Simulation summary

Task: estimate the ωB97M-V/SMD//B3LYP-D4 with no outer waters result for [CrCl(H₂O)₄]⁺(aq) (square pyramidal, quintet).
Answer: HOMO eigenvalue -8.602 eV, LUMO eigenvalue (state may have diffuse character) 0.298 eV, solvation energy from a continuum solvent model -365.4 kJ/mol and magnitude of the dipole moment with the center of mass as origin 12.69 D

Q: What does r2SCAN+rVV10 give for ZrO₂ (polar orthorhombic Pca2₁) doped with Gd on 6.25% of the cation sublattice and charge-balanced by vacancies on 1.56% of O sites ((001) film at +3% biaxial strain, one quasi-random Zr30Gd2O63 cell) (remark: not checked against measurements)?
A: The average clamped static dielectric constant is 30.2, the ε_⊥ (static, normal to the film plane, fixed strain) is 33.7, the direction-averaged optical permittivity is 4.96, the ε_aa(0) at fixed strain, a being the long axis is 22.6, the static relative permittivity ε_r along the b axis at constant strain is 34.4 and the static relative permittivity ε_r along the polar c-axis at constant strain is 33.7.